Calculated properties

According to PBEsol on HSE06 geometries, an oxygen–titanium divacancy in antiferrodistortive strontium titanate (charge -1, spin 1/2, on the O site with 4 Sr and 2 Ti at a mean 2.49 Å, about C1 symmetry, nucleus: Sr with 12 O at 2.64 to 3.02 Å, 3.02 Å from the atom with the most spin) (remark: this charge is never the stable one; some of the distortion may be the host's own) has a quadrupole coupling eQVzz/h of ⁸⁷Sr of 21.7 MHz and a net spin on the atom (in its Voronoi cell) of 0.000 electrons.